First-principles data

[HSE06+D3] AgAlI4 (I-42m): average volume per atom = 36.6 A^3/atom
[DFT (r2SCAN)] NiCuAl₃ (P3m1): net spin moment = 0.00 Bohr magnetons per atom